First-principles data

| Crystal | Space group | Method | Remark | Result |
|---|---|---|---|---|
| monoclinic strontium tungstate(11-2) surface | #14 | r²SCAN+rVV10 | - | surface energy γ 0.73 J/m^2 |
| tetragonal Cr3Ni12Zn | #123 | r²SCAN | - | transport spin polarization (negative if minority spins dominate) 9 %; ω_p,min over all directions 1.69 eV; free-carrier plasma frequency along the direction where it is highest 3.31 eV; resistivity–MFP product 14.7 10⁻¹⁶ Ω m²; (ρλ)_min (best transport axis) 11.0 10⁻¹⁶ Ω m²; (ρλ)_max (worst axis) 45.8 10⁻¹⁶ Ω m² |
| orthorhombic Ir3Zn | #44 | r²SCAN | - | V/N 14.0 Å3/atom |
| orthorhombic Ac3Cd2In3 | #63 | r²SCAN | - | magnetic moment per atom 0.00 μB per atom |
| triclinic Ga7AlSi8O28 | #1 | r²SCAN | - | compression modulus 133 GPa |
| orthorhombic ScCo2GeC | #63 | r²SCAN | - | G-modulus 75 GPa; elastic modulus 199 GPa |
| rhombohedral Sc3Fe7B2 | #166 | r²SCAN | - | magnetic moment per atom 1.05 μB per atom |
| Nd3Pd5Sn5 | C2/m | r²SCAN | 4f moments left out | magnetic moment per atom 0.00 μB per atom |